Lu2RhNi3 (space group R-3m) by PET-OMat-S (machine-learned potential) -> shear modulus (Hill average) 51.52 GPa, Young's modulus (Hill average) 137.1 GPa, elastic constant C11 210.4 GPa, elastic constant C12 104.0 GPa, elastic constant C13 94.90 GPa, elastic constant C33 204.8 GPa
In3AlO6 (space group R-3) by MACE-MPA-0 (machine-learned potential) -> shear modulus (Hill average) 68.74 GPa, Young's modulus (Hill average) 180.0 GPa, elastic constant C11 270.5 GPa, elastic constant C12 108.9 GPa, elastic constant C13 110.6 GPa, elastic constant C33 222.6 GPa
Zn3Ge3P3SbAs2 (space group Cm) by MACE-MPA-0 (machine-learned potential) -> shear modulus (Hill average) 25.42 GPa, Young's modulus (Hill average) 66.12 GPa, highest zone-centre vibration of the computed cell 344.0 cm⁻¹, energy of mixing from ZnGePAs and ZnGePSb in the R3m structure -0.038 meV/atom, Poisson's ratio (Hill average) 0.301, longitudinal speed of sound in a polycrystal 4.355 km/s
MoNi3 (space group P63/mmc) by MACE-MPA-0 (machine-learned potential) -> shear modulus (Hill average) 87.54 GPa, Young's modulus (Hill average) 229.9 GPa, energy relative to the I4/mmm structure 20.51 meV/atom, Poisson's ratio (Hill average) 0.313, longitudinal speed of sound in a polycrystal 5.853 km/s, transverse speed of sound in a polycrystal 3.052 km/s